r2SCAN run on Al4PtGe (101) surface (P4/mmm, tetragonal), 3.4 Å slab finished: E_surf = 1.02 J/m^2
HSE06 run on Cd3Zn2Se2Te3 (Imm2), (100) surface, 6.5 Å film finished: computed smallest valence-to-conduction band gap at the same k-point = 2.075 eV
HISS run on Mo6Ta (100) surface (I4/mmm, tetragonal), 7.9 Å slab finished: vacuum work function = 3.78 eV
HSE06+D3(BJ) run on HfSn3S7Te (P3m1), In substituting for Hf, 1 in 4 finished: ΔE_sub = 4.41 eV